Computed values

| formula | space group | case | functional | result |
|---|---|---|---|---|
| AuCuSn2 | Imm2 | biaxially strained by +1% in the (010) plane | GGA-PBEsol | distance from Au to its farthest first-shell neighbor 2.938 Å; εzz (z normal to the (010) plane) -0.690 % |
| AuIn4 | Ccce | biaxially strained by +1.5% in the (001) plane | GGA-PBE | distance from Au to its farthest first-shell neighbor 2.924 Å; εzz (z normal to the (001) plane) -1.674 % |
| AuCuSn8 | C222 | [100] axis strained uniaxially by -1% | GGA-PBEsol | distance from Au to its farthest first-shell neighbor 2.883 Å; mean lateral strain ε_lat 0.404 % |
| AsAuK2 | Cmcm | biaxially strained by +2% in the (001) plane | GGA-PBEsol | distance from Au to its farthest first-shell neighbor 2.500 Å; εzz (z normal to the (001) plane) -1.594 % |
| AgAuTe | Cmcm | - | GGA-PBEsol | distance from Au to its farthest first-shell neighbor 2.951 Å |
| Ag3AuI4In4N4 | C2 | [010] axis strained uniaxially by +1.2% | GGA-PBE | distance from Au to its farthest first-shell neighbor 2.098 Å; mean lateral strain ε_lat -0.299 % |
| Au2CuMn3Sn2 | Amm2 | [100] axis strained uniaxially by -1% | GGA-PBE | distance from Au to its farthest first-shell neighbor 3.135 Å; mean lateral strain ε_lat 0.336 % |
| Au2CuSn3 | Cm | biaxially strained by -3% in the (010) plane | r2SCAN meta-GGA | distance from Au to its farthest first-shell neighbor 2.954 Å; εzz (z normal to the (010) plane) 3.557 % |
| ordered CsAuI1.5Cl1.5 | Fmm2 | [001] axis strained uniaxially by -1.2% | GGA-PBE | distance from Au to its farthest first-shell neighbor 2.705 Å; mean lateral strain ε_lat 0.263 % |
| AuInSn3 | Cc | biaxially strained by +1% in the (100) plane | GGA-PBE | distance from Au to its farthest first-shell neighbor 2.963 Å; εzz (z normal to the (100) plane) -1.369 % |
| AuCu3Sn4 | P2/m | biaxially strained by +1.5% in the (001) plane | GGA-PBEsol | distance from Au to its farthest first-shell neighbor 2.819 Å; εzz (z normal to the (001) plane) -1.783 % |
| AuP3Zn | C2/m | [100] axis strained uniaxially by -1.5% | GGA-PBEsol | distance from Au to its farthest first-shell neighbor 2.331 Å; mean lateral strain ε_lat 0.460 % |
| AuCuHg2Si2 | F222 | P = 15 GPa | GGA-PBEsol | distance from Au to its farthest first-shell neighbor 2.730 Å; dilatation ΔV/V -10.19 % |
| Au2PbS3 | Cc | [010] axis strained uniaxially by +0.5% | GGA-PBE | distance from Au to its farthest first-shell neighbor 2.313 Å |
| Na4Au3 | Cmmm | - | GGA-PBEsol | distance from Au to its farthest first-shell neighbor 3.067 Å |
| AuCuNiSn | Pmn21 | - | GGA-PBE | distance from Au to its farthest first-shell neighbor 2.966 Å |